Computed values

We ran PBEsol on rescaled r2SCAN geometries on a freestanding (111) thin film (t = 3.11 nm) of iridium (Ir) (space group Fm-3m, no. 225) (14 layers of atoms, upper face decorated with ordered fluorine adatoms at an areal density of 7.8 nm⁻²) and found that its density of states at the Fermi energy per conductor atom is 1.00 states/(eV atom).
When a-Ru72Ta18C10 (liquid-quenched) is calculated with r2SCAN on PBEsol geometries (remark: a learned potential made the glass), the electronic density of states at the Fermi energy is 0.76 states/(eV atom).